When TiRh₂Zn [Fm-3m] is calculated with GGA-PBEsol, the electronic DOS in a window of about ±0.2 eV centered on the Fermi energy is 0.155 states/eV per atom, the average band velocity magnitude at EF is 4.574 10⁵ m/s, the isotropically averaged Drude plasma energy is 2.442 eV and the orientationally averaged ρλ figure of merit is 43.79 10⁻¹⁶ Ω m².